Computed values

| formula | system | method | remark | result |
|---|---|---|---|---|
| splitting of SiH3SiH2SiH2* into SiH2SiH2* and SiH3* on the (010) face of NiSi terminated by nickel and silicon (b the shortest axis, c the longest) | - | rev-vdW-DF2 | this method missed its lab check; an adsorbate has partly split | activation barrier from the adsorbed reactant 0.51 eV |
| reaction Rh(C2H4)2(acac)* → Rh(CH3C(O)CHC(CH2)O)(C2H4)2* + H* on Rh(111) precovered with 15.9 Zn per nm² | 1.57 nm² cell, acac: acetylacetonate | RPBE//rev-vdW-DF2 | the reactant is unbound in this method, so this means little | activation barrier from the adsorbed reactant 2.46 eV |
| reaction acac* → CH3C(O)CHC(CH2)O* + H* on Al/Cu-terminated θ-CuAl2(101) | acac: acetylacetonate | RPBE//rev-vdW-DF2 | - | activation barrier from the adsorbed reactant 1.29 eV |
| elementary step CH3CH(CH3)OH* → CH3C(CH3)OH* + H* on PF3-covered Ir(111) with 2.9 preadsorbed PF3 per nm² | in-plane cell area 1.03 nm² | optB88-vdW//rev-vdW-DF2 | the same calculation in rev-vdW-DF2 missed its lab check on clean surfaces' barriers | activation barrier from the adsorbed reactant 0.79 eV; energy of the transition state less that on the clean surface, both relative to the gas -0.24 eV |
| N(CH3)2(ads) → CH3NCH2(ads) + H(ads) on Al/Cu-terminated η2-CuAl(001) in the b < c < a axis setting | - | RPBE//rev-vdW-DF2 | the barrier may be too low, as DFT didn't follow the whole path | activation barrier from the adsorbed reactant 0.82 eV |
| hydrogen loss from adsorbed SiHBr (SiHBr* → SiBr* + H*) on the Mo/Si-terminated (110) slab of tetragonal MoSi2 | - | rev-vdW-DF2 | this method missed its lab check; only an estimate, as no saddle converged | activation barrier from the adsorbed reactant 0.37 eV |
| reaction ScCp2Cl* → ScCpCl* + (Cp)* on Al/Sc-terminated Al3Sc(111) precovered with 5.4 C2H5 per nm² | in-plane cell area 2.03 nm² | optB88-vdW//rev-vdW-DF2 | the same calculation in rev-vdW-DF2 missed its lab check on clean surfaces' barriers; the layer rearranges into a higher form than its reference, and a lower one may exist; DFT didn't follow the whole path | activation barrier from the adsorbed reactant 2.78 eV; energy of the transition state relative to the gas-phase reactant 1.86 eV |
| the reaction Ni(CH3NC(CH3)NCH2)(Me-amd)* → Ni(Me-amd)* + CH3NC(CH3)NCH2* on Al-terminated Ni2Al3(10-11) | Me-amd: N,N'-dimethylacetamidinate | rev-vdW-DF2 | this method missed its lab check | activation barrier from the adsorbed reactant 0.86 eV |
| reaction Hf(N(CH3)2)3(NH3)(Cp)* → Hf(N(CH3)2)2(NH3)(Cp)* + N(CH3)2* on Hf/N-terminated HfN(100) | - | r2SCAN+rVV10//rev-vdW-DF2 | the same calculation in rev-vdW-DF2 missed its lab check | activation barrier from the adsorbed reactant 0.64 eV |
| Al(C2H5)3(ads) → Al(C2H5)2(ads) + C2H5(ads) on RhAl(110) (Al/Rh termination, Al precoverage 15.8 nm⁻²) | in-plane cell area 1.01 nm² | optB88-vdW//rev-vdW-DF2 | the same calculation in rev-vdW-DF2 missed its lab check on clean surfaces' barriers; the surface itself rearranges; the top lies below the separated reactants or products | activation barrier from the adsorbed reactant -0.01 eV; energy of the transition state relative to the gas-phase reactant -1.48 eV; energy of the transition state less that on the clean surface, both relative to the gas -0.06 eV |
| the reaction CH3OH* → CH2OH* + H* on Mo(110) precovered with 2.3 acac per nm² | 1.75 nm² cell, acac: acetylacetonate | r2SCAN+rVV10//rev-vdW-DF2 | the same calculation in rev-vdW-DF2 missed its lab check on clean surfaces' barriers; the layer has a lower arrangement that the search missed; the barrier may be too high, as the path starts above the reactants' lowest state | activation barrier from the adsorbed reactant 1.13 eV; reverse activation barrier from the separately adsorbed products 1.49 eV |
| the reaction WCl6* → WCl5* + Cl* on Si-terminated tetragonal WSi2(112) precovered with 14.5 Si per nm² | 1.24 nm² cell | optB88-vdW//rev-vdW-DF2 | the same calculation in rev-vdW-DF2 missed its lab check on clean surfaces' barriers; the layer rearranges into a lower form than its reference; an adsorbed state may be short-lived; the search may have missed a lower arrangement of the layer | activation barrier from the adsorbed reactant 0.05 eV |
| reaction SiH* → H* + Si* on Si-terminated Mo3Si(110) precovered with 14.8 Si per nm² | in-plane cell area 1.35 nm² | RPBE//rev-vdW-DF2 | an adsorbed state may be short-lived; the layer has a lower arrangement that the search missed | activation barrier from the adsorbed reactant 0.71 eV |
| reaction Hf(N(CH3)2)3(Cp)* → Hf(N(CH3)2)3* + (Cp)* on Si-terminated HfSi(210) (axes b < c < a) | - | RPBE//rev-vdW-DF2 | DFT didn't follow the whole path; the reactant is unbound in this method, so this means little | activation barrier from the adsorbed reactant 0.61 eV |
| reaction Ru(PhEt)(chd)* → Ru(PhEt)* + chd* on Ru(0001) precovered with 3.8 NH per nm² | 1.59 nm² cell, PhEt: ethylbenzene, chd: 1,3-cyclohexadiene | rev-vdW-DF2 | this method missed its lab check on clean surfaces' barriers; the path may rise further; only an estimate, as no saddle converged | activation barrier from the adsorbed reactant 1.75 eV; energy of the transition state relative to the gas-phase reactant 0.44 eV |
| the reaction TaH2Cp2* → TaHCp2* + H* on N-terminated ε-TaN(10-11) | - | rev-vdW-DF2 | this method missed its lab check; an adsorbate's ring lies on the surface, and has nearly left its metal | activation barrier from the adsorbed reactant 0.25 eV |
| reaction TiCpCl* → TiCl* + (Cp)* on Si/Ti-terminated C54-TiSi2(131) (axes a < b < c) | - | rev-vdW-DF2 | this method missed its lab check; the saddle has no imaginary mode on a rigid slab; the surface itself rearranges; DFT didn't follow the whole path | activation barrier from the adsorbed reactant 1.36 eV |
| surface reaction SiH3Cl* → SiH3* + Cl* on CsCl-type RuSi (110), Ru/Si-terminated, carrying 13.4 O per nm² beforehand | in-plane cell area 0.97 nm² | optB88-vdW//rev-vdW-DF2 | the same calculation in rev-vdW-DF2 missed its lab check on clean surfaces' barriers; the surface itself rearranges; the layer rearranges into a lower form than its reference; it may split as it lands; the layer has a lower arrangement that the search missed; the barrier may be too high, as the path starts above the reactants' lowest state; counts from the reactant's rearranged layer; the top may be too high, as its layer is in a higher form than the reactant's; may include a further rebuilding of the surface | activation barrier from the adsorbed reactant 2.81 eV |
| elementary step H2* → 2 H* on the Al/Ir-terminated (110) surface of IrAl bearing 11.7 preadsorbed H per nm² | in-plane cell area 1.02 nm² | RPBE//rev-vdW-DF2 | - | activation barrier from the adsorbed reactant 1.16 eV; reverse activation barrier from the separately adsorbed products 1.93 eV; energy of the transition state relative to the gas-phase reactant 1.17 eV |
| elementary step SiH2Cl2* → SiH2Cl* + Cl* on the Si termination of NbSi2(10-12) at 16.3 nm⁻² F precoverage | in-plane cell area 1.53 nm² | optB88-vdW//rev-vdW-DF2 | the same calculation in rev-vdW-DF2 missed its lab check on clean surfaces' barriers; the surface itself rearranges; the layer rearranges into a lower form than its reference; it may split as it lands; the layer has a lower arrangement that the search missed; the barrier may be far too high, as the path may not begin at the reactant's lowest pose; counts from the reactant's rearranged layer; the top may be too high, as its layer is in a higher form than the reactant's; may include a further rebuilding of the surface | activation barrier from the adsorbed reactant 5.41 eV |
| elementary step cyclo[CH(SiH3)CHCHCHCH]* → cyclo[CH(SiH2)CHCHCHCH]* + H* on ZrSi2(021) with Si termination (lattice setting c < a < b) | - | rev-vdW-DF2 | this method missed its lab check; the barrier may be too low, as DFT didn't follow the whole path | activation barrier from the adsorbed reactant 0.52 eV; energy of the transition state relative to the gas-phase reactant -0.83 eV |
| *CHCOH → *CCOH + *H on the Al/Ru-terminated RuAl(110) facet | - | rev-vdW-DF2 | this method missed its lab check | activation barrier from the adsorbed reactant 0.93 eV; energy of the transition state relative to the gas-phase reactant -2.49 eV |
| SiH3I(a) → SiH3(a) + I(a) on the Si-terminated (110) face of Mo5Si3 | - | optB88-vdW//rev-vdW-DF2 | the same calculation in rev-vdW-DF2 missed its lab check; it probably has a faster way to split; only an estimate, as no saddle converged | activation barrier from the adsorbed reactant 0.33 eV; energy of the transition state relative to the gas-phase reactant -0.97 eV |
| dissociation of adsorbed Si2Cl6 into 2 SiCl3* on Si-terminated TaSi2(10-12) precovered with 2.6 N(CH3)2 nm⁻² | in-plane cell area 1.53 nm² | rev-vdW-DF2 | this method missed its lab check on clean surfaces' barriers; a lower path, on which other bonds change too, may exist; only an estimate, as no saddle converged | activation barrier from the adsorbed reactant 1.36 eV; energy of the transition state relative to the gas-phase reactant 0.67 eV; energy of the transition state less that on the clean surface, both relative to the gas 0.58 eV |